{"formula": "Sn2Te5", "sg": "C2/m", "case": "T/K = 300", "xc": "r2SCAN+rVV10", "frequency below which heat is carried (50%) [cm-1]": 29, "frequency below which heat is carried (90%) [cm-1]": 80}